Q: What does r²SCAN give for Li3Pb [Fm-3m]?
A: The root mean square Fermi speed is 0.88 ×10⁶ m/s, the coupling weighted logarithmic mean phonon energy is 12 meV, the coupling weighted root mean square phonon energy is 23 meV, the lambda times mean square phonon energy is 260 meV², the phonon energy below which half of lambda lies is 7.7 meV and the highest phonon energy is 45 meV.

Q: What does r²SCAN give for RhIn3 [P42/mnm]?
A: The root mean square Fermi speed is 0.55 ×10⁶ m/s, the coupling weighted logarithmic mean phonon energy is 7.1 meV, the coupling weighted root mean square phonon energy is 9.9 meV, the lambda times mean square phonon energy is 42 meV², the phonon energy below which half of lambda lies is 7.0 meV and the highest phonon energy is 29 meV.

Q: What does r²SCAN give for Er4Rh7Sb6 [Im-3m]?
A: The root mean square Fermi speed is 0.34 ×10⁶ m/s, the coupling weighted logarithmic mean phonon energy is 13 meV, the coupling weighted root mean square phonon energy is 14 meV, the lambda times mean square phonon energy is 95 meV², the phonon energy below which half of lambda lies is 12 meV and the highest phonon energy is 29 meV.

Task: estimate the r²SCAN result for LaYPd4Sn2 [P-6m2].
Answer: root mean square Fermi speed 0.61 ×10⁶ m/s, coupling weighted logarithmic mean phonon energy 9.7 meV, coupling weighted root mean square phonon energy 12 meV, lambda times mean square phonon energy 58 meV², phonon energy below which half of lambda lies 9.8 meV and highest phonon energy 23 meV

Task: estimate the r²SCAN result for Ba3Ge5 [Cmcm].
Answer: root mean square Fermi speed 0.36 ×10⁶ m/s, coupling weighted logarithmic mean phonon energy 13 meV, coupling weighted root mean square phonon energy 14 meV, lambda times mean square phonon energy 100 meV², phonon energy below which half of lambda lies 12 meV and highest phonon energy 29 meV

Q: What does r²SCAN give for Ta3C2 [R-3m]?
A: The root mean square Fermi speed is 0.75 ×10⁶ m/s, the coupling weighted logarithmic mean phonon energy is 26 meV, the coupling weighted root mean square phonon energy is 44 meV, the lambda times mean square phonon energy is 720 meV², the phonon energy below which half of lambda lies is 20 meV and the highest phonon energy is 84 meV.

Q: What does r²SCAN give for W2CoB2 [Immm]?
A: The root mean square Fermi speed is 0.39 ×10⁶ m/s, the coupling weighted logarithmic mean phonon energy is 29 meV, the coupling weighted root mean square phonon energy is 40 meV, the lambda times mean square phonon energy is 540 meV², the phonon energy below which half of lambda lies is 23 meV and the highest phonon energy is 86 meV.

Q: What does r²SCAN give for Ti5Ge3N [P63/mcm]?
A: The root mean square Fermi speed is 0.26 ×10⁶ m/s, the coupling weighted logarithmic mean phonon energy is 23 meV, the coupling weighted root mean square phonon energy is 29 meV, the lambda times mean square phonon energy is 310 meV², the phonon energy below which half of lambda lies is 22 meV and the highest phonon energy is 81 meV.

Task: estimate the r²SCAN result for Ir4SiP [P4/mmm].
Answer: root mean square Fermi speed 0.81 ×10⁶ m/s, coupling weighted logarithmic mean phonon energy 16 meV, coupling weighted root mean square phonon energy 22 meV, lambda times mean square phonon energy 190 meV², phonon energy below which half of lambda lies 17 meV and highest phonon energy 51 meV

Q: What does r²SCAN give for Y2Ni2Sn [Immm]?
A: The root mean square Fermi speed is 0.40 ×10⁶ m/s, the coupling weighted logarithmic mean phonon energy is 12 meV, the coupling weighted root mean square phonon energy is 15 meV, the lambda times mean square phonon energy is 87 meV², the phonon energy below which half of lambda lies is 13 meV and the highest phonon energy is 26 meV.

Task: estimate the r²SCAN result for Sr3Al2Sn2 [Immm].
Answer: root mean square Fermi speed 0.47 ×10⁶ m/s, coupling weighted logarithmic mean phonon energy 14 meV, coupling weighted root mean square phonon energy 16 meV, lambda times mean square phonon energy 95 meV², phonon energy below which half of lambda lies 13 meV and highest phonon energy 49 meV

Q: What does PBEsol + SOC give for body-centered cubic tantalum?
A: The root mean square Fermi speed is 0.64 ×10⁶ m/s, the coupling weighted logarithmic mean phonon energy is 12 meV, the coupling weighted root mean square phonon energy is 14 meV, the lambda times mean square phonon energy is 180 meV², the phonon energy below which half of lambda lies is 13 meV and the highest phonon energy is 21 meV.

Task: estimate the PBEsol + SOC result for Zr2IrSi2 [P4/mbm].
Answer: root mean square Fermi speed 0.24 ×10⁶ m/s, coupling weighted logarithmic mean phonon energy 18 meV, coupling weighted root mean square phonon energy 24 meV, lambda times mean square phonon energy 210 meV², phonon energy below which half of lambda lies 17 meV and highest phonon energy 58 meV

Task: estimate the r²SCAN result for TmCoSi2 [Cmcm].
Answer: root mean square Fermi speed 0.58 ×10⁶ m/s, coupling weighted logarithmic mean phonon energy 19 meV, coupling weighted root mean square phonon energy 26 meV, lambda times mean square phonon energy 300 meV², phonon energy below which half of lambda lies 17 meV and highest phonon energy 56 meV

Task: estimate the r²SCAN result for β-MoB2 [R-3m].
Answer: root mean square Fermi speed 0.67 ×10⁶ m/s, coupling weighted logarithmic mean phonon energy 37 meV, coupling weighted root mean square phonon energy 48 meV, lambda times mean square phonon energy 910 meV², phonon energy below which half of lambda lies 29 meV and highest phonon energy 120 meV

Task: estimate the r²SCAN result for MAX-phase Ta2GaC.
Answer: root mean square Fermi speed 0.59 ×10⁶ m/s, coupling weighted logarithmic mean phonon energy 19 meV, coupling weighted root mean square phonon energy 33 meV, lambda times mean square phonon energy 480 meV², phonon energy below which half of lambda lies 17 meV and highest phonon energy 84 meV